Calculated properties

r2SCAN gives Ta substituting for Zr in ScZrAl [I4mm] (1 in 9) a unit cell dimension a of 3.160 angstrom, a lattice constant c of 12.43 angstrom, a mean distance between the dopant and its 12 nearest neighbours of 3.054 angstrom and a change in cell volume per atom of -1.298 %.